First-principles data

compound & symmetry & system & method & Debye temperature Θ$_D$ from the average sound velocity [K] & observed \\
\hline
PdPtSn$_2$ & P$\bar{3}$m1, no. 164 & - & GGA-PBEsol & 232.8 & - \\
calcite-type ScBO3 & R-3c & - & GGA-PBEsol & 746.4 & - \\
ZrNbC$_2$ & P4/nmm, no. 129 & 2 + 2 superlattice & GGA-PBEsol & 749.8 & - \\
CdSe & P63/mmc & - & PET-OMAD-S (machine-learned potential) & 158.0 & CdSe (P63mc): Debye temperature 180 K \\
Ti2CAs & R-3m & - & r²SCAN & 548.6 & - \\
wurtzite gallium(III) nitride & P6$_3$mc, no. 186 & -1% biaxial strain in the (0001) plane & GGA-PBEsol & 616.6 & unstrained GaN (P63mc): Debye temperature 600 K (298 K) \\
alpha-zirconium & - & - & GGA-PBE & 267.6 & Debye temperature 291 K (calorimetric, low-temperature limit) \\
ZrMoN & P3m1, no. 156 & - & GGA-PBEsol & 520.1 & - \\